Computed values

HfSiO4 (I41/amd), Al on Si's site next to P on Si's site, charge -1, spin 1/2, about C1 symmetry, nucleus: O with 1 P at 1.68 Å and 2 Hf at 2.12 to 2.20 Å, 1.68 Å from the atom with the most spin by r2SCAN on HSE06 geometries (remark: this charge is never the stable one; in a test radical the isotropic part was over 25% off the all-electron value) -> isotropic ¹⁷O hyperfine coupling a -149 MHz, axial ¹⁷O hyperfine coupling b (A∥ = a + 2b) -27.2 MHz
freestanding (110)-oriented rutile SnO₂ (P42/mnm) film 4 cation layers thick, 2×1 cell, with 2 NH3 taken up on each face per 43 Å² cell by r2SCAN+rVV10 (remark: not checked against measurements) -> mean bond length of O bound to 3 cations (at the surface) 2.06 Å, mean Bader charge of O bound to 3 cations (at the surface) -1.31 e, mean bond length of OH bound to 1 cation (at the surface) 2.07 Å, mean Bader charge of OH bound to 1 cation (at the surface) -0.70 e
gaseous Fe(CO)4(N2), name: tetracarbonyl(dinitrogen)iron by B2GP-PLYP-D3(BJ)//ωB97X-D3(BJ) (remark: not checked against measurements; the double hybrid and the other functionals disagree; spin-contaminated) -> vertical electron affinity -2.02 eV, adiabatic electron affinity (the anion is in loosely held pieces) 0.22 eV
Re_5 cluster on α-cristobalite SiO₂(101) (2.4 OSiMe3/nm², 2.4 OH/nm²), lowest form found, unreacted with the surface by r2SCAN+rVV10 (remark: this method missed its lab check; may include a change of the surface itself; an atom lies within the surface; rests on an intact structure that is metastable against reacting with the surface) -> energy per atom relative to the bulk metal 4.06 eV, binding energy per atom against free atoms (positive if bound) 3.90 eV, energy to split into adsorbed clusters of 3 and 2 atoms 6.14 eV
F-decorated V_P near the interface of In₀.₅Ga₀.₅As grown pseudomorphically on InP(001), 2.3 Å into the InP from interface 1 by HSE06 (remark: one site in one model; includes a wider rearrangement of the stack; not checked against measurements) -> binding energy (positive if bound) relative to a free F atom (charge 0 before and after) 5.04 eV, binding energy (positive if bound) relative to a free F atom (Fermi level at the CBM of In0.5Ga0.5As) 4.89 eV
ordered Hf₀.₅Zr₀.₅O₂ (No. 7), substitutional Y on the Zr site (Y_Zr), polar orthorhombic phase, Hf and Zr in alternate (001) planes, charge +1, spin 1, about C1 symmetry, nucleus: O with 2 Hf at 2.06 to 2.34 Å, 1 Zr at 2.18 Å and 1 O at 2.34 Å, 2.93 Å from the atom with the most spin by HSE06 (remark: a lower, rearranged state exists) -> principal ¹⁷O hyperfine value (smallest in size) 1.40 MHz, principal ¹⁷O hyperfine value (middle in size) 5.50 MHz, principal ¹⁷O hyperfine value (largest in size) -72.9 MHz, core-polarization part of the isotropic ¹⁷O hyperfine coupling 23.3 MHz
monolayer MoS2, after adsorbing 8.6 Cl per nm², 1.40 nm² cell by r2SCAN+rVV10 (remark: a rebuilt layer, which a real surface needn't reach; from a provisional projection; its electronic state is in doubt) -> mean ICOHP of the intact back bonds to Mo before the modification (surface S bonded to 1 Cl of the added atoms) -3.46 eV, mean ICOHP of the intact back bonds to Mo after the modification (surface S bonded to 1 Cl of the added atoms) -3.62 eV
monoclinic HfO₂ (No. 14), vacancy–W defect pair (Vac_Hf–W_Hf), net spin 0 μB at charge -2 and 1 μB at charge -3 by DD-r2SCAN (remark: such values missed their lab check) -> vertical emission energy if radiative (electron capture at charge -2) 1.30 eV, vertical photoionization energy (electron release from charge -3) 3.32 eV